First-principles data

## tetragonal P42/nmc ZrO2 with Be substituting 3.12% of the cation sites and charge-compensating vacancies on 1.56% of the O sites, film constrained in plane to the (001) net of the polar phase, biaxially strained by 0%, own lowest-energy orientation, alloy modeled by one Zr31BeO63 SQS
r2SCAN+rVV10 results
mean interatomic distance from Be to its bonded neighbors: 1.675 angstrom
effective coordination number around Zr: 6.3